Simulation summary

Task: estimate the WC result for a (110) film of SnAs (about 12 Å thick).
Answer: density of electronic states g(E) within roughly 0.2 eV on either side of the Fermi level 0.439 states/eV per atom

Q: What does DFT (PBEsol) give for CoPt₂(100) (I4/mmm, #139) (5.4 Å film)?
A: The density of electronic states g(E) within roughly 0.2 eV on either side of the Fermi level is 1.134 states/eV per atom, the degree of spin polarisation around EF is -35.67 % and the maximum spin magnetic moment on a single atom is 2.100 Bohr magnetons.

Q: What does hybrid DFT (HSE06) give for L12 Pt₃In(111) (Pm3̄m, #221) (11.5 Å film)?
A: The density of electronic states g(E) within roughly 0.2 eV on either side of the Fermi level is 0.529 states/eV per atom.

Q: What does r²SCAN+SOC give for the (110) surface of Ti3Te4 (C2/m) (3.6 Å film)?
A: The density of electronic states g(E) within roughly 0.2 eV on either side of the Fermi level is 1.547 states/eV per atom.

Q: What does DFT (PBEsol) give for TaNbMoP₃ (Amm2, #38)?
A: The density of electronic states g(E) within roughly 0.2 eV on either side of the Fermi level is 0.316 states/eV per atom, the G_Hill is 136.9 GPa, the Hill-averaged Young's modulus is 339.4 GPa, the Poisson's ratio from the Hill-averaged bulk and shear moduli is 0.239, the polycrystalline longitudinal sound velocity is 6.850 km s⁻¹ and the transverse wave speed cT in a polycrystalline solid is 4.012 km s⁻¹.

Task: estimate the hybrid DFT (HSE06) result for La₄YGa₅(101) (P4/mmm, #123) (14.4 Å film).
Answer: density of electronic states g(E) within roughly 0.2 eV on either side of the Fermi level 0.518 states/eV per atom

Q: What does DFT (PBEsol) give for the (10-10) surface of LaRuIn (P-62m) (12.9 Å film)?
A: The density of electronic states g(E) within roughly 0.2 eV on either side of the Fermi level is 0.639 states/eV per atom.

Q: What does hybrid DFT (HSE06) give for Zr₃O(112̄0) (P6₃22, #182) (14.0 Å film)?
A: The density of electronic states g(E) within roughly 0.2 eV on either side of the Fermi level is 0.550 states/eV per atom.